Compound	Symmetry	System	Functional	Remark	Result
Zr3Nd2O9	No. 2	-	r²SCAN	-	ΔEf -3.75 eV/atom
Mg2NiO3	P-3m1	temperature: 300	r²SCAN	without scattering by spins	highest principal lattice thermal conductivity (LTC) at 300 K from an r2SCAN phonon BTE calculation 26.21 W/mK; average lattice thermal conductivity κL at 300 K without isotope scattering (Boltzmann transport equation, r2SCAN) 25.01 W/mK; a-axis lattice thermal conductivity at 300 K (r2SCAN, phonon BTE) 26.21 W/mK; phonon thermal conductivity along b at 300 K from r²SCAN Boltzmann transport calculations 26.21 W/mK; lattice thermal conductivity along the c axis at 300 K (BTE, r2SCAN) 17.85 W/mK
Ca2Na5N	No. 166	-	GGA-PBEsol	-	ρ(300 K) 5.9 micro-ohm cm
LiCsS	No. 129	-	r²SCAN	-	bulk elastic modulus 23 GPa
Ti2Po3O10	No. 2	-	HSE06	-	cell volume per atom 13.1 Å^3/atom
HfMgCs2O4(100)	No. 82	-	r²SCAN	may be polar	surface energy per unit area 1.61 J m⁻²
SrMgTe2O6	No. 14	-	r²SCAN	-	calculated E_gap 2.79 eV
SnCu2Li(221)	No. 225	-	r²SCAN	-	surface energy per unit area 0.90 J m⁻²
Ga2HgGeAs4	No. 121	temperature: 300, grain: 50, mass of: Ge, mass: 28.1	Boltzmann equation in PET-MAD, on a structure that the potential relaxed and DFT didn't, with Ge's mass set to 28.1	-	average lattice thermal conductivity at 300 K for a grain size of 50 nm (BTE, machine-learning potential, atomic mass of one element changed) 3.06 W/mK
Zn7Mo	No. 225	-	phonons alone in r2SCAN, at 300 K	-	electron mean free path λ at 300 K (r2SCAN) 11.1 nm
InBiS2	No. 63	-	Meep, on r2SCAN+rVV10	-	wire-grid polarizer extinction ratio at 193 nm 20.0 dB; optical transmission through the wire-grid polarizer (WGP) at 193 nm 28 %
ZnP2N4	I-4	temperature: 300	Boltzmann equation in the hybrid HSE06	-	average lattice thermal conductivity at 300 K from the Boltzmann transport equation (HSE06) 34.98 W/mK; smallest principal value of the lattice thermal conductivity tensor at 300 K (HSE06) 32.8 W/mK; max/min LTC anisotropy at 300 K (DFT-HSE06 + BTE) 1.20; phonon ⟨Γ/ω⟩ at 300 K (HSE06, BTE) 0.70 %; relative coherence contribution to the lattice thermal conductivity at 300 K (BTE, HSE06) 0.00 %